Simulation summary

According to DFT (r2SCAN), the recoil ejection of Cl from the surface of 2×1 reconstructed Si₀.₅Ge₀.₅(100) surface, each dimer atom bearing one H, with Cl substituted for H at a density of 0.8 per square nanometre (PKA: outermost Cl with 1 Cl–Si bond to the surface, direction: outward normal, cell: 1.22 nm², temperature: 0 K) (remark: Bader's method divides the host's own bonds unreliably) has an avg. Bader charge (bonded Si neighbors, pre-kick) of 0.93 e.